compound; space group; case; theory; remark; result
orthorhombic Au4 Ga1 Ni1; Cmmm, no. 65; -; MACE-MPA-0 (machine-learned potential); without LO-TO splitting; highest zone-center phonon 165 cm⁻¹
monoclinic Ba1 O5 Sn2; C2/m, no. 12; -; PET-OMat-S (machine-learned potential); -; lowest optical phonon at the zone centre (negative if imaginary) -48.57 cm⁻¹
SnPt3S8; C2/m; +2.4% biaxial strain in the (100) plane; GLLB-SC; doubtful; electron effective mass 0.42 electron masses
γ-MoC; -; +1.5% equibiaxial strain in (0001); LDA; -; volume 10.2 Å³ per atom
tetragonal Br3 Cs1 Li2; P-4m2, no. 115; -; AM05; -; bulk modulus 16 GPa
orthorhombic C2 N2 S3; Pnma, no. 62; P = 2 GPa; GW (G0W0 from PBEsol); -; calculated band gap 4.36 eV
monoclinic Mn1 Ni1 O7 V2; C2, no. 5; -; r2SCAN; not the ground state; largest spin moment on one atom 4.138 μB
AgInSTe; R3m; -; PBEsol; without LO-TO splitting; highest zone-center phonon 221 cm⁻¹